DFT results

## TiSi in Pnma, Ru on Si's site, rich limits set by the pure elements or spontaneous vacancies, ignoring other compounds
optB86b-vdW on r²SCAN geometries results
remark: not checked against measurements
heat of solution of bulk ruthenium at the Ti-rich limit: 0.05 eV
heat of solution of bulk ruthenium at the Si-rich limit: 1.60 eV

## the reaction H2* + F* → HF* + H* on Mo(321) precovered with 10.8 F per nm², 1.11 nm² cell
optB88-vdW//rev-vdW-DF2 results
remark: the same calculation in rev-vdW-DF2 missed its lab check on clean surfaces' barriers; it binds differently on the clean surface
TS energy shift, covered minus clean surface, gas-referenced: 1.18 eV

## a bilayer of GaSe-type In2SSe (S-In-In-Se from the bottom) on GaSe-type In2SSe (Se-In-In-S from the bottom) sliding from AbbA BccB to AbbA CaaC stacking, sites lettered from the bottom, anions in capitals
rev-vdW-DF2 results
remark: the same calculation in r2SCAN+rVV10 missed its lab check; sensitive to the choice of valence shells
shear domain wall thickness in the FK model: 3.10 nm

## gas-phase Rh(CH2CHCH2)(CO)2 + SiCl(CH3)3 ligand-exchange product complex before dissociation into RhCl(CO)2 and Si(CH2CHCH2)(CH3)3, 2S+1 = 1
ωB97M-V//ωB97X-D3(BJ) results
remark: not checked against measurements
relative enthalpy ΔH at 298 K (isolated reactants taken as zero): 12.1 kJ mol⁻¹

## TiSi2(131) surface step CH2CH(ad) → C2H2(ad) + H(ad) (Strukturbericht C54, Si/Ti-terminated, cell edges a < b < c)
r²SCAN+rVV10//rev-vdW-DF2 results
remark: the same calculation in rev-vdW-DF2 missed its lab check
activation energy from the adsorbed reactant: 0.69 eV

## hydroxylated monoclinic ZrO2 (-111) facet with 4.5 μ-OH groups per nm², surface Zr atom (bonded to 6 O, and to N of the adsorbate; 1.5 Å below the adsorbate-free surface's top heavy atom) beside intact adsorbed NEt3, areal coverage of 0.75 per square nanometer
r²SCAN ΔSCF on r²SCAN+rVV10 geometries results
remark: its lab check passed, but had no case like this; less sure for a transition metal in a compound
Zr 3d5/2 core-level shift with respect to the substrate line: -0.16 eV
Zr 3d5/2 initial-state shift vs. the substrate line: -0.19 eV
final-state contribution to the Zr 3d5/2 core-level shift relative to the substrate peak: 0.03 eV

## OsAl in Pm-3m, Cd migration by the vacancy mechanism, on Al's site, paired with a vacancy of Al
optB86b-vdW on r²SCAN geometries results
remark: the same calculation in r2SCAN missed its lab check; an upper bound
activation energy of diffusion at a fixed vacancy concentration: 3.12 eV

## sodium-substituted zincblende ZnO with a cation-site dopant fraction of 8.33% balanced by vacancies at 4.17% of the oxygen positions, zero external stress, random alloy modelled by one Zn44Na4O46 SQS
DFT-r2SCAN results
remark: not checked against measurements
lattice parameter a: 4.584 Å

## hexagonal VSi2 in P6222, vacant vanadium site complexed with hydrogen in an interstitial position
RPBE + defect scattering theory results
remark: not checked against measurements; only the initial slope, as a whole at.% may add far less
orientationally averaged specific residual resistivity (dilute limit): 63.5 μΩ cm per at.%

## wurtzite GaN in P63mc, Zn on Ga's site next to a vacancy of Ga, net spin 2 μB at charge 0 and 3 μB at charge -1, in a metastable form at charge 0
DFT-HSE06 results
remark: the same atoms are lower as another defect; may be a broken-symmetry spin state; the spin is unsure
(0/−) CTL above the VBM: 1.07 eV
(0/−) CTL below the CBM: 2.14 eV

## [Ti(H3SiO4)2(OH)3(H2O)]− in water, octahedral, singlet, ligand bound by 2 O, protonated at O ×6; ligand, in any protonation state: silicate
ωB97M-V/SMD//B3LYP-D4 with no outer waters results
lowest Ti–O_ligand Wiberg bond index: 0.56
highest Wiberg index of the Ti–O bonds to the ligand: 0.68
smallest WBI between Ti and coordinated OH⁻: 0.71
largest Wiberg index between titanium and any coordinated OH⁻: 0.86
Wiberg index of the titanium–water bond: 0.24

## amorphous In-Zn oxide (In:Zn = 2:1), In atom (bonded to 5 O; 3.93 Å from the defect) at an O vacancy (charge +2; the missing O was bonded to 3 In and 1 Zn; nearest metals Zn at 2.0 Å, In at 2.4 Å, In at 2.5 Å, In at 2.6 Å and In at 3.3 Å)
DFT-r2SCAN results
remark: such values missed their lab check, which had only other elements; a learned potential made the glass
quadrupole coupling constant C_Q of ¹¹⁵In: 214 MHz
η (EFG): 0.65

## a-LaAlO3, one He atom, at one cell's bottleneck, in a ring of 1 Al, 3 La and 4 O atoms, centred 1.21 Å from the nearest atom of the undisturbed glass, closest contact He to O 2.15 Å
rev-vdW-DF2 on r²SCAN+rVV10 geometries results
remark: not checked against measurements; a learned potential made the glass; bonds of the glass change; the top is approximate, as no saddle converged
permeation activation energy EP (maximum along the most favorable pathway through the glass, measured from the free gas): 1.35 eV
percolation barrier for diffusion through the glass, measured from the deepest site: 1.14 eV

## hexagonal La2O3 in P-3m1, Y on La's site next to a vacancy of O, charge +1, spin 1/2, on the O site with 6 La at a mean 2.73 Å, about Cs symmetry, nucleus: La with 6 O at 2.30 to 2.72 Å, with the most spin, mean of 2 alike
r²SCAN on HSE06 geometries results
site spin magnetisation (Voronoi-cell integration): 0.127 electrons

## cubic BN (F-43m) containing 5.3×10²¹ cm⁻³ substitutional Be on B sites (6.25% site fraction), periodically doped with neutral impurities, r2SCAN cell parameters from before doping, excluding SOC
TASK on r²SCAN geometries results
remark: not checked against measurements
rigid-band EV − EF of the undoped host at the same hole density: 0.521 eV
rigid-band density of states at the Fermi level of the undoped host at the same hole concentration: 1.6e+22 per eV per cm³

## low-cristobalite SiO2(101) carrying 4.9 single silanol (≡Si–OH) sites per nm², etch step (*CH2)SiF3 + HF(g) + H2O(g) → *CH3 + H2O(g) + SiF4(g) (HF breaking the last Si-C back bond, with H2O as the proton's relay), simulation cell of 1.63 nm²
r²SCAN+rVV10 results
zero-point contribution to the activation barrier measured from the adsorbed reactant: -0.07 eV
ΔZPE (separated reactants → TS): 0.11 eV
ZPE contribution to E_coads of both molecules before reaction: 0.18 eV
zero-point energy correction to the reaction energy from separated reactants to separated products: 0.07 eV